{"formula": "ordered Hf0.5Zr0.5O2", "sg": "Pc", "case": "tantalum on the hafnium site, polar orthorhombic phase, Hf and Zr in alternate (001) planes, charge 0, spin 1/2, about C1 symmetry, nucleus: Zr with 7 O at 2.04 to 2.26 Å, 3.46 Å from the atom with the most spin", "xc": "PBEsol on HSE06 geometries", "remark": "hardly checked against measurements for such a metal; the isotropic part is numerically unsure by about 3 MHz; the isotropic part lacks core polarization", "isotropic ⁹¹Zr hyperfine coupling a [MHz]": -6.51}
{"formula": "monoclinic ZrO2", "case": "yttrium on the zirconium site adjacent to a hydrogen interstitial defect, charge -1, spin 1/2, about C1 symmetry, nucleus: Zr with 7 O at 2.03 to 2.29 Å, 3.32 Å from the atom with the most spin", "xc": "PBEsol on HSE06 geometries", "remark": "hardly checked against measurements for such a metal; this charge is never the stable one; much of the isotropic part may be the PAW potential's error; the isotropic part is numerically unsure by about 3 MHz; the orbital term is left out, and may be large; the isotropic part lacks core polarization", "isotropic ⁹¹Zr hyperfine coupling a [MHz]": 6.84}